Within r2SCAN meta-GGA, the clinoenstatite-type magnesium metagermanate (001) surface (terminated by O over 2 O, from the bulk band edges) is found to have an electron affinity of 3.99 eV.
Within r2SCAN meta-GGA, the Ba₂CaPd₃O₆ (010) surface in Fmmm (terminated by half a layer of Ba over Ba, from the bulk band edges) is found to have an electron affinity of 0.17 eV.
the barium tellurite (001) surface in P2₁/m (terminated by O over Te, from the bulk band edges) was studied in HSE06 hybrid DFT, where its electron affinity equals 1.90 eV.
the Bi₃SbTe₆ (10-1) surface in P2₁/m (terminated by Te over Bi, from the bulk band edges) was studied in r2SCAN+rVV10, where its electron affinity equals 4.48 eV.
Within r2SCAN+rVV10, the Rb₂C₆O₄Br₂·2H₂O (11-1) surface in P2₁/c (terminated by Br (out of BrH) over half a layer of Rb₂O₂, H (out of BrH) and OH, from the bulk band edges) is found to have an electron affinity of 3.34 eV.
Within r2SCAN+rVV10, the Cs₂TlBr₅ (100) surface in Pnma (terminated by half a layer of Cs over Cs, 3 Br, 3 Br, half a layer of Cs and Tl, from the bulk band edges) is found to have an electron affinity of 3.35 eV.
the MgTe₂O₅ (010) surface in Pbcn (terminated by MgO₃ over 2 Te, from the bulk band edges) was studied in r2SCAN meta-GGA, where its electron affinity equals 3.35 eV.
the MgMnSi₂O₆ (001) surface in C2/c (terminated by O over O and SiO, from the bulk band edges) was studied in HSE06 hybrid DFT, where its electron affinity equals 1.83 eV.
Within r2SCAN+U, the Zn₂Fe₃VO₈ (100) surface in C2/m (terminated by FeVO₄ over Zn, from the bulk band edges) is found to have an electron affinity of 4.38 eV.
Within HSE06 hybrid DFT, the NaLa₂IrO₆ (001) surface in P2₁/c (terminated by 1.5 O (out of 2 O) over NaIr, from the bulk band edges) is found to have an electron affinity of 3.73 eV.
Within HSE06 hybrid DFT, the B2 barium telluride (321) surface (terminated by BaTe over BaTe, from the bulk band edges) is found to have an electron affinity of 2.66 eV. Experiment gives BaTe (cubic, Fm-3m) an electron affinity of 1.43 eV (298 K).
The (100) face of SrLaO₂(O₂) in Cm (terminated by O over Sr, from the bulk band edges) was studied in r2SCAN meta-GGA, where its electron affinity equals 3.37 eV.